DFT results

Q: What does PET-OMat-S (machine-learned potential) give for tetragonal ZrAuCd2 [P4/mmm, tetragonal]?
A: The formation energy per atom is -0.22 eV atom⁻¹.

Q: What does PBEsol give for zinc-blende ZnS [F-43m, cubic]?
A: The lattice thermal conductivity at 300 K, averaged over x, y and z is 43.02 W/(m·K) and the average lattice thermal conductivity of the isotopically pure crystal at 300 K is 49.86 W/(m·K).
When ZnS (F-43m) is measured, the thermal conductivity is 27 W/(m K) (m-ZnS grade).

Task: estimate the r²SCAN+rVV10 result for trigonal GeSb4Te7.
Answer: lowest zone-center optical phonon frequency (negative if imaginary) 11.24 cm^-1

Task: estimate the r2SCAN result for BaSrAu [P2/m].
Answer: mean atomic volume 46.5 Å³/atom

Task: estimate the PBEsol result for tetragonal LaZnGa2 [P4/mmm, tetragonal].
Answer: lowest zone-center optical phonon frequency (negative if imaginary) 13.59 cm^-1

Task: estimate the sX-LDA result for rhombohedral CdNiC2O6 [R-3, rhombohedral] (-1% equibiaxial strain in (0001)).
Answer: net magnetization 0.20 μB per atom

Task: estimate the HSE06 result for tetragonal FrInO2 [I-42d, tetragonal].
Answer: calculated direct band gap 3.140 eV

Task: estimate the r2SCAN result for hexagonal RuB [P-6m2, hexagonal] (+3.6% equibiaxial strain in (11-20)) (remark: without LO-TO splitting).
Answer: maximum zone-center phonon frequency (no LO-TO splitting) 493 cm^-1

Task: estimate the r2SCAN result for C49 HfGe2 ((001)-plane biaxial strain: +1.5%, cell clamped out of plane).
Answer: lowest zone-center optical phonon frequency (negative if imaginary) 70.35 cm^-1

Task: estimate the r²SCAN0 result for Cd4HgSe5 [I-4].
Answer: calculated electronic band gap 1.98 eV

Q: What does PBEsol give for trigonal HgMg2SSe2 [P3m1, trigonal] (remark: without LO-TO splitting)?
A: The maximum zone-center phonon frequency (no LO-TO splitting) is 335 cm^-1.

Q: What does PBEsol give for tetragonal CdSc2InN [P4/mmm, tetragonal]?
A: The resistivity ρ at 300 K is 25.6 μΩ·cm.